First-principles data

Compound; System; Theory; Remark; Fermi level above the amorphous La₂O₃ VBM at which charge states 0 and -1 have equal formation energy [eV]
an O vacancy with added H near the interface of amorphous La2O3 on amorphous SiO2; 1.6 Å into the amorphous SiO2 from interface 1; HISS; "one site in one model; a metastable level in HSE06; the same calculation in HSE06 missed its lab check"; 3.35